Computed values

Q: What does HSEsol give for InScGa₂Al₂N₆ (Cm) (remark: doubtful: it includes the strain energy of another functional's geometry)?
A: The energy of mixing ΔE_mix (reference states: InGa₃Al₂N₆ and InSc₃Al₂N₆, both in space group Cm) is 12.86 meV per atom.

Task: estimate the r2SCAN result for InSc₂GaAl₂N₆ (Cm) (remark: doubtful: it includes the strain energy of another functional's geometry).
Answer: energy of mixing ΔE_mix (reference states: InGa₃Al₂N₆ and InSc₃Al₂N₆, both in space group Cm) 24.39 meV per atom